Simulation summary

According to HSE06+D3(BJ), CoRhO4 (cobalt rhodium oxide) (space group P2/m, No. 10) (remark: doubtful: the cell and its end members may not have kept one structure) has an energy of mixing from CoO2 and RhO2 in the R-3m structure of -8.805 meV/atom.